Computed values

Calculations on the gas-phase dissociation Hf(vinyl)(NMe2)3 → Hf(vinyl)(NMe2)2 + NMe2 with r2SCAN-D4//ωB97X-D3(BJ) (remark: not checked against measurements) yield a D_0 of 3.89 eV.
With PBE0-D3(BJ)//ωB97X-D3(BJ), we obtain for the removal of CO from gaseous Cr(CO)4(PH3) to leave Cr(CO)3(PH3) (remark: not checked against measurements) a D_0 of 1.84 eV.